Computed values

compound & symmetry & functional & remark & mixing energy relative to VSe$_{2}$ and VS$_{2}$ in the P$\bar{3}$m1 structure [meV per atom] \\
\hline
trigonal V$_{4}$Se$_{7}$S & P3m1 & r2SCAN+D3(BJ) & doubtful: it includes the strain energy of another functional's geometry & -4.267 \\